Task: estimate the PBEsol result for HfO2: polar orthorhombic HfO2 with 5 H added, in charge state +1, structure 3bba65.
Answer: E_rel (start = 0) -0.59 eV

Q: What does DFT (r2SCAN) give for Si: the Si(001) surface with 6 F added, structure ca0619?
A: The E_rel (start = 0) is -0.28 eV.

Task: estimate the PBEsol result for InP: the InP(110) surface with 2 O and 4 H added, and 1 P removed, structure 43e5e0.
Answer: E_rel (start = 0) -2.25 eV

Task: estimate the PBEsol result for GaN: GaN with 2 N and 2 H added, in charge state +2, structure ad631c.
Answer: E_rel (start = 0) -0.29 eV

Task: estimate the DFT (r2SCAN) result for Ru: the Ru(0001) surface with 2 Cl and 1 Cu added, and 1 Ru removed, structure 14f421.
Answer: E_rel (start = 0) -0.32 eV

Q: What does PBEsol give for Al2O3: α-Al2O3 with 1 C and 2 H added, structure 13dc4a?
A: The E_rel (start = 0) is -5.81 eV.

Task: estimate the DFT (r2SCAN) result for InSe: monolayer InSe with 2 O added and 1 Se removed, structure 9734fc.
Answer: E_rel (start = 0) -0.88 eV

Task: estimate the PBEsol result for WSe2: monolayer WSe2 with 1 Au, 1 F and 2 W added, and 3 Se removed, structure 6db93f.
Answer: E_rel (start = 0) -4.39 eV